Within LDA, Sb substituting for Mn (SbMn) in MnS (R-3m) (1 in every 14 substituted) (remark: doubtful: the moment doesn't fit the electron count, so bands are partly filled on this k-mesh) is found to have a computed gap between filled and empty levels of 0.000 eV.